First-principles data

Compound, Space group, Case, Functional, Remark, Maximum local spin moment [μB]
tetragonal lanthanum scandium iron oxide La2ScFeO6, "P4/mmm, #123", at a pressure of 6 GPa, LDA, doubtful, 1.956